Simulation summary

[r2SCAN meta-GGA] BeGeAsP in I212121: V_zz at the Be nucleus = 0.086 ×10²¹ V/m², η_Q(Be) = 0.62, Be quadrupolar coupling magnitude = 0.110 MHz, position of the highest-frequency peak in the beryllium NQR spectrum = 0.059 MHz, V_zz at the Ge nucleus = -0.71 ×10²¹ V/m², η_Q(Ge) = 0.02